Simulation summary

CdGeO3 in R-3c / r²SCAN / lattice parameter a: 5.273 Å / unit-cell parameter c: 12.93 Å / ρ: 7.459 g/cm^3 / average distance from each atom to its closest neighbor: 1.972 Å / shortest interatomic contact: 1.914 Å; vs observed: CdGeO3 (diopside type, C2/c): density = 5.7 g/cm³ (direct density measurement)
Mg4S2SeTe in No. 74, P replacing S (site 1 of 2), 1/8 substitution / HSE06 (remark: doubtful) / net spin magnetic moment per cell: 0.000 μB / maximum spin magnetic moment on a single atom: 0.000 μB